Simulation summary

Calculations on a neutral magnesium monovacancy in hexagonal magnesium telluride (MgTe) in P6_422, #181 (cell size N_atoms = 24) with DFT (LDA) (remark: doubtful) yield a net spin moment of the cell of 0.007 μB.
Calculations on orthorhombic Ti2NbVO8 in Immm, #71 with DFT-PBEsol yield a net magnetic moment of 0.17 μB per atom.
With PBEsol+D3(BJ), we obtain for a two-dimensional crystal of rhombohedral Sn3S5Se in R3, #146 (1 ML) (remark: doubtful: it includes the strain energy of another functional's geometry) a formation energy of -0.46 eV per atom.
With SevenNet-0+D3(BJ) (machine-learned potential), we obtain for InAlO3 in Cm an elastic Debye temperature of 462.1 K.